r²SCAN gives Sr6Ga2RuO12 in C2/m, monoclinic a vibrational Helmholtz free energy at 50 K of 53 meV/atom, a vibrational Helmholtz free energy at 100 K of 51 meV/atom, a vibrational Helmholtz free energy at 200 K of 39 meV/atom, a vibrational Helmholtz free energy at 298 K of 19 meV/atom, a vibrational Helmholtz free energy at 600 K of -82 meV/atom and a vibrational Helmholtz free energy at 1000 K of -274 meV/atom.

HSE06 + SOC gives negative charge carriers (e⁻) in Sr3CaSn4O12 in Pm, monoclinic a thermopower at 300 K for a doping level of 1e+18 cm⁻³ of -360 μV/K, a thermopower at 300 K for a doping level of 1e+19 cm⁻³ of -174 μV/K and a thermopower at 300 K for a doping level of 1e+20 cm⁻³ of -50 μV/K.

r2SCAN+U predicts that TbCrO3 in Pnma (at 600 K) has a phonon thermal conductivity in the a direction inside one 100 nm grain of 3.3 W m⁻¹ K⁻¹, a lattice thermal conductivity along the b axis within a single 100 nm grain of 3.3 W m⁻¹ K⁻¹ and a grain-interior phonon thermal conductivity parallel to c at 100 nm grain size of 3.1 W m⁻¹ K⁻¹.

HSE06 + SOC gives indium monosulfide in R3m, rhombohedral a Seebeck coefficient S (undoped, DOS scattering, 900 K) of -884 μV/K.

r2SCAN and r2SCAN+rVV10 gives Ba2YInSe5 in Cmc21, orthorhombic a static k value of 13.0.

r2SCAN + SOC gives negative charge carriers (e⁻) in BaSnGeO5 in C2/c, monoclinic a maximum PF/τ at 300 K of 2.4 ×10¹⁰ W/(m K² s), a maximum PF/τ at 600 K of 6.8 ×10¹⁰ W/(m K² s) and a maximum PF/τ at 900 K of 12 ×10¹⁰ W/(m K² s).

r²SCAN predicts that D0a TaNi3 (absolute temperature 600 K) has a 100 × F_cubic/F_harmonic at classical thermal displacements of 19, a percent of heat-carrying phonon scattering due to four-phonon processes of 8 and a percentage of κ_lat carried by phonon coherences of 5.

r2SCAN+rVV10 predicts that Sr2Ca2As2O in I4/mmm (at 600 K) has a median mean free path Λ of thermal energy carriers of 13 nm, a median group speed of heat-conducting phonon modes of 2.9 km s⁻¹ and a median relaxation time of heat-carrying phonons of 4.5 ps.

r²SCAN gives Pd3S8 in R-3 a formation energy from the elements of -0.23 eV/atom.

r²SCAN predicts that Nowotny–Juza lithium zinc nitride (remark: signs depend on the cell's orientation) has an e14 of 0.31 C/m2.

r2SCAN + SOC predicts that Ag2BiO3 in Pnn2, orthorhombic (remark: The undoped crystal's own electrons and holes change the coefficient by 10 μV/K or more up to 10¹⁹ per cm³ at 900 K, and the second set's often at heavier doping and lower temperature too. Those values hang on the gap, and on giving electrons and holes the same relaxation time. r2SCAN usually makes a gap too narrow. HSE06 gives these bands a gap of 1.50 eV) has an intrinsic S at 600 K of 336 μV/K and an intrinsic S at 900 K of 241 μV/K.

r2SCAN + SOC gives hole transport in PdF2-type magnesium fluoride (remark: The holes are so heavy that they may hop rather than move in bands, which the calculation assumes) a thermopower at 900 K for a doping level of 1e+18 cm⁻³ of 932 μV/K, a thermopower at 900 K for a doping level of 1e+19 cm⁻³ of 734 μV/K, a thermopower at 900 K for a doping level of 1e+20 cm⁻³ of 536 μV/K and a thermopower at 900 K for a doping level of 1e+21 cm⁻³ of 337 μV/K.

r²SCAN gives Mg6MnS8 in Fm-3m, cubic a per-axis rms displacement of Mg atoms from equilibrium at 298 K of 0.095 Å, a per-axis rms displacement of Mn atoms from equilibrium at 298 K of 0.077 Å and a per-axis rms displacement of S atoms from equilibrium at 298 K of 0.082 Å.

r2SCAN + SOC gives negative charge carriers (e⁻) in PtGeS in Pca21, orthorhombic (remark: The undoped crystal's own electrons and holes change the coefficient by 10 μV/K or more up to 10¹⁸ per cm³ at 900 K, and the second set's often at heavier doping and lower temperature too. Those values hang on the gap, and on giving electrons and holes the same relaxation time. r2SCAN usually makes a gap too narrow. HSE06 gives these bands a gap of 1.39 eV) a thermopower at 600 K for a doping level of 1e+18 cm⁻³ of -538 μV/K, a thermopower at 600 K for a doping level of 1e+19 cm⁻³ of -344 μV/K, a thermopower at 600 K for a doping level of 1e+20 cm⁻³ of -174 μV/K and a thermopower at 600 K for a doping level of 1e+21 cm⁻³ of -80 μV/K.

HSE06 + SOC gives negative charge carriers (e⁻) in KInTe2 in I4/mcm, tetragonal a thermopower at 300 K for a doping level of 1e+18 cm⁻³ of -336 μV/K, a thermopower at 300 K for a doping level of 1e+19 cm⁻³ of -156 μV/K, a thermopower at 300 K for a doping level of 1e+20 cm⁻³ of -79 μV/K and a thermopower at 300 K for a doping level of 1e+21 cm⁻³ of -44 μV/K.

r2SCAN+U and HSE06 predicts that InCrSbO6 in P42nm has a maximum polar-mode LO frequency ωLO of 785 cm⁻¹.

r2SCAN + SOC gives Mg2Pt3O8 in C2/m a ni at 900 K of 1.2e+16 cm^-3.

r2SCAN + SOC predicts that negative charge carriers (e⁻) in SrNi2S4 in P21/m, monoclinic (remark: The undoped crystal's own electrons and holes change the coefficient by 10 μV/K or more up to 10¹⁸ per cm³ at 600 K and up to 10¹⁹ at 900 K, and the second set's often at heavier doping and lower temperature too. Those values hang on the gap, and on giving electrons and holes the same relaxation time. r2SCAN usually makes a gap too narrow) has a maximum PF/τ at 300 K of 5.1 ×10¹⁰ W/(m K² s), a maximum PF/τ at 600 K of 13 ×10¹⁰ W/(m K² s) and a maximum PF/τ at 900 K of 20 ×10¹⁰ W/(m K² s).

r²SCAN predicts that Bi2(SO4)(TeO3)2 in C2/c has a mean atomic volume of 14.9 Å^3/atom.

r²SCAN predicts that VRuAs in F-43m, cubic has a position of the strongest Raman peak of 217 cm⁻¹, an integrated intensity of the strongest Raman line as a percentage of the total of 71, an absolute Raman scattering efficiency of the strongest line of 9600 ×10⁻⁹ per cm per sr, a total Raman scattering efficiency S of 14000 ×10⁻⁹ per cm per sr and a mean optical dielectric constant of 25.44.

HSE06 + SOC predicts that negative charge carriers (e⁻) in Y3Ag3SnS8 in R-3m, rhombohedral has a thermopower at 600 K for a doping level of 1e+18 cm⁻³ of -520 μV/K, a thermopower at 600 K for a doping level of 1e+19 cm⁻³ of -325 μV/K and a thermopower at 600 K for a doping level of 1e+20 cm⁻³ of -152 μV/K.

HSE06 + SOC gives negative charge carriers (e⁻) in lanthanum zirconate in Fd-3m, cubic a thermopower at 900 K for a doping level of 1e+18 cm⁻³ of -653 μV/K, a thermopower at 900 K for a doping level of 1e+19 cm⁻³ of -455 μV/K, a thermopower at 900 K for a doping level of 1e+20 cm⁻³ of -264 μV/K and a thermopower at 900 K for a doping level of 1e+21 cm⁻³ of -110 μV/K.

r²SCAN gives YRh2GeSi in I4mm, tetragonal a (1/ρ)(dρ/dT) at 300 K of 0.38 % per K, a ρ(77 K) of 3.2 uOhm cm, a resistivity of a 8 nm nanowire along the most favorable of the three axes at 300 K of 25 uOhm cm, an electronic mean free path λ at T = 300 K weighted by contribution to the current of 7.8 nm, a Drude scattering time τ at 300 K of 12 fs and an electron thermal conductivity ke at 300 K (WF law) of 32 W m⁻¹ K⁻¹.

r²SCAN gives ZnGa2S4 in P-42m (remark: signs depend on the cell's orientation) a piezo coefficient d14 of 3.0 pC/N and a piezo coefficient d36 of 2.1 pC/N.

r²SCAN predicts that Cu2ZnSiSe2S2 in Fmm2, orthorhombic has a ⟨ħω_LO⟩ of 34 meV.

r2SCAN+rVV10 predicts that Cs3Sr2PaS6 in C2/m has a phonon cutoff frequency of 324 cm⁻¹, a mean vibrational frequency of 146 cm⁻¹, a Debye characteristic temperature from the first moment of the phonon spectrum of 280 K, a largest gap in the phonon spectrum of 17 cm⁻¹, a vibrational zero-point energy of 27.2 meV/atom and a cV(298 K) of 0.285 kJ/(kg K).

r²SCAN gives Rb2TiTeO6 in R3, rhombohedral (remark: without LO-TO splitting) a highest phonon wavenumber at q = 0 (without LO–TO splitting) of 681 cm⁻¹.

HSE predicts that BaAl2Si3O4N4 in Cmc21, orthorhombic has an ε_inf of 3.14, a refractive index (RI) of 1.77, an optical birefringence of 0.068, an optical reflectivity at photon energies below Eg of 0.078 and an electronic dipole polarizability of 18.3 Å³ per formula unit.

r2SCAN+U gives NiCr2GeO6 in R3, rhombohedral (absolute temperature 300 K) a median mean free path Λ of thermal energy carriers of 110 nm, a median group speed of heat-conducting phonon modes of 4.3 km s⁻¹ and a median relaxation time of heat-carrying phonons of 21 ps.

GGA-PBEsol gives MgCo in Fd-3m, cubic an ωp for majority-spin electrons of 2.5 eV, a Fermi-level DOS of majority-spin electrons of 0.20 per eV per atom, a λep for majority-spin carriers of 0.14, a λtr (majority spin) of 0.14, an ωp for minority-spin electrons of 1.3 eV and a Fermi-level DOS of minority-spin electrons of 0.95 per eV per atom.

r²SCAN gives RaZnAsF in P4/nmm, tetragonal (remark: without LO-TO splitting) a highest phonon wavenumber at q = 0 (without LO–TO splitting) of 268 cm⁻¹.

r²SCAN gives SrTiGe2O7 in C2, monoclinic a vibrational Helmholtz free energy at 50 K of 72 meV/atom, a vibrational Helmholtz free energy at 100 K of 70 meV/atom, a vibrational Helmholtz free energy at 200 K of 61 meV/atom, a vibrational Helmholtz free energy at 298 K of 45 meV/atom, a vibrational Helmholtz free energy at 600 K of -39 meV/atom and a vibrational Helmholtz free energy at 1000 K of -205 meV/atom.